Computed values

At the DFT (PBEsol) level, Sn3ScMg2(010) surface (Cmmm) (film 7.1 angstroms in thickness) shows a specific surface energy of 0.5 J m⁻².